Calculated properties

- B2NP (space group P3m1), v_P[0] defect, calculated in a cell of 36 atoms: DFT (PBE) cell spin magnetic moment 1 Bohr magnetons, maximum spin magnetic moment on a single atom 0.837 Bohr magnetons
- IrPtSi2 (space group P2_1/m), (001) surface plane, film thickness 12.2 Å: optB86b-vdW (remark: doubtful: it includes the strain energy of another functional's geometry) surface energy γ 2.19 J/m2
- GeSiP2 (space group Cm): PET-MAD-S 1.6 (machine-learned potential) lowest zone-center optical phonon frequency (negative if imaginary) 128.3 1/cm
- Na3I2Br (space group P-6m2): DFT (PBEsol) ΔEf -1.47 eV per atom
- GaAlSb2 (space group Cm): PET-MAD-S 1.6 (machine-learned potential) (remark: without LO-TO splitting) highest phonon wavenumber at q = 0 (without LO–TO splitting) 315 1/cm
- Li3Ga2AlO6 (space group C2/m): DFT (PBE) hole effective mass (harmonic mean over directions) 1.554 m₀
- Sb4Te5Se (space group Cm), (010) surface plane, film thickness 8.5 Å: DFT (PBEsol) EA 4.10 eV
- In2GaAl3P3As3 (space group Cm), (010) surface plane, film thickness 12.1 Å: HSE06 hybrid DFT VBM depth below vacuum 5.67 eV
- MoSSe (space group Pnma), sheet, 4 layers: rVV10 EA 4.35 eV
- Nb2RuPt (space group P4/mmm), Nb_Pt[0] defect, calculated in a cell of 32 atoms: r2SCAN meta-GGA mean radial shift ⟨Δr⟩ of the defect's first neighbours (negative if inward) 0.073 Å, maximum atomic displacement in the host lattice 0.288 Å
- SnO (space group Pmn2_1), 2D form, layer count 4: PET-OMat-S+D3(BJ) (machine-learned potential) energy of cleavage 0.43 J/m2
- Cu6GaSn (space group P-6m2), Zn substituting for Ga, 1 in 6: r2SCAN meta-GGA substitution energy 0.13 eV